We ran harmonic transition-state theory on RPBE//rev-vdW-DF2 on the reaction WF6* + BH2* → WF5* + BH2F* on W(110) (remark: the path may rise further; only an estimate, as no saddle converged; further bonds break past the saddle) and found that its log10 of the backward rate constant in s⁻¹ (300 °C, per site at unit coverages) is -3.3.